DFT results

Task: estimate the transition-state theory on rev-vdW-DF2//r2SCAN+rVV10 (no better than guessing on published processes) result for the initial uptake of MoOF4 with no inhibitor on clean Co(0001) vs. amorphous SiO<sub>2</sub> with 4.1 OH/nm² (P<sub>prec</sub> = 10 Pa) (remark: this method missed its lab check on sticking probabilities; first steps on ideal surfaces, not a film's selectivity; one patch of a glass that a learned potential made; the limits are for a further step that takes 1 s or no time; the slab has a lower form; this approach missed its lab check on selectivity; uptake on Co(0001) may be too high).
Answer: lower limit of log10 of the uptake rate on Co(0001) over that on SiO2 (250 °C) -2.6, lower limit of log10 of the uptake rate on Co(0001) over that on SiO2 (400 °C) -4.8, lower limit of log10 of the uptake rate on Co(0001) over that on SiO2 (550 °C) -6.2, upper limit of log10 of the uptake rate on Co(0001) over that on SiO2 (250 °C) 0.7, upper limit of log10 of the uptake rate on Co(0001) over that on SiO2 (400 °C) 1.5 and upper limit of log10 of the uptake rate on Co(0001) over that on SiO2 (550 °C) 2.1